Computed values

| compound | symmetry | case | theory | remark | result |
|---|---|---|---|---|---|
| thermal ALD of iridium on Ir(111) with IrCl₃ as the precursor, followed by NH₃ and then H₂ | - | doses: 10 Pa for 2 s then 100 Pa for 10 s then 100 Pa for 10 s, with 5 s purges | a mean-field microkinetic model on rev-vdW-DF2 (worse than guessing on published processes) | this model missed its lab check; near this end, growth may be false, as a reactant would probably just condense | ALD window start temperature (temperature scan 50 to 400 °C) 100 °C; upper edge of the ALD window within the scanned range of 50 to 400 °C 225 °C |
| amorphous In-Ga-Zn oxide (In:Ga:Zn = 1:1:4) | - | O atom (bonded to 1 In and 3 Zn at 1.97 to 2.16 Å), defect-free, quenched sample 3 | DFT-r2SCAN | such values missed their lab check; a learned potential made the glass | ¹⁷O quadrupole coupling constant (C_Q) 2.20 MHz; quadrupole asymmetry parameter η 0.66 |
| gas-phase dissociative ionization e⁻ + dmap → (CH3)2NCH2CHO + CH3⁺ + 2 e⁻ | - | parent molecule: 1-dimethylamino-2-propoxyl radical | ωB97M-V//ωB97X-D3(BJ) | not checked against measurements | thermodynamic threshold (T = 0 K) 10.18 eV |
| surface reaction between N(CH₃)₂* and H₂O* giving HN(CH₃)₂* and OH* on molybdenum (321) | - | - | RPBE//rev-vdW-DF2 | - | E_a relative to separately adsorbed reactants 0.68 eV |
| a-HfO₂ with an OH site density of 6.7 sites/nm² | - | reaction C3H9OSi* + H2O → C3H10OSi + OH* at a full inhibitor layer of methoxytrimethylsilane (bound by SiMe3(OMe) + H* → SiC3H9* + CH4O; 2.5 per nm²), 1.19 nm² cell, gas at 10 Pa | transition-state theory on HSE06-D3(BJ)//r²SCAN+rVV10 | r2SCAN+rVV10 missed its lab check on layers' densities and losses; one patch of a glass that a learned potential made | Arrhenius activation energy of the reaction from the adsorbed state at 250 °C 0.97 eV; log10 of the first-order rate constant for reaction of the adsorbed species, in s⁻¹, at 250 °C 3.0; log10 of the reverse rate constant in s⁻¹ at 250 °C 8.8; E_a for desorption of the gaseous product (Arrhenius, 250 °C) 0.64 eV; log10 of the rate coefficient for desorption of the gaseous product in s⁻¹ at 250 °C 11.0; log10 of the reaction probability per impingement at T = 250 °C -6.1 |
| dissociative electron attachment to gas-phase MoOBr₃ yielding MoOBr₂⁻ + Br | - | - | CCSD(T)//ωB97X-D3(BJ) | not checked against measurements; some of this molecule's thresholds have a large triples correction | thermodynamic threshold (T = 0 K) 0.48 eV |
| trigonal Te | P3121 | interstitial Cu | DFT-HSE06 | a lower state may be missing; this method missed its lab check | highest thermodynamically stable charge state 1 e; lowest value of q among the stable charge states 0.00 e |
| Si(110) with a monolayer of F (one on each outermost Si atom) | - | etch step (*Si)SiF3 + HF(g) → *SiH + SiF4(g) (HF breaking the last Si-Si back bond; once the site has reacted with 2 F2), 1.25 nm² cell | transition-state theory on r²SCAN+rVV10 | this method missed its lab check on barriers; a higher saddle may lie on the way; a lower path may exist | log10(r/s⁻¹) for barrier crossing per vacant site from the gas at 1 Torr and 25 °C -22.1; log10(r/s⁻¹) for barrier crossing per vacant site from the gas at 1 Torr and 250 °C -11.6; log10(r/s⁻¹) for barrier crossing per vacant site from the gas at 1 Torr and 600 °C -5.9; log10 of the rate constant in s⁻¹ for reaction from the adsorbed state at 25 °C -17.2; log10 of the rate constant in s⁻¹ for reaction from the adsorbed state at 250 °C -5.0; log10 of the rate constant in s⁻¹ for reaction from the adsorbed state at 600 °C 1.5 |